Computed values

- wurtzite AlN [P63mc], Hf on Al's site next to Zr on Al's site, charge 0, spin 1, about Cs symmetry, nucleus: Al with 4 N at 1.85 to 1.89 Å, 3.23 Å from the atom with the most spin, mean of 2 alike: DFT-HSE06 (remark: the ground state is unsure; the isotropic part lacks core polarization) smallest-magnitude principal value of the ²⁷Al hyperfine tensor 10.5 MHz, aluminum-27 A-tensor principal value ranked second by magnitude 10.9 MHz, principal ²⁷Al hyperfine coupling of largest magnitude 13.1 MHz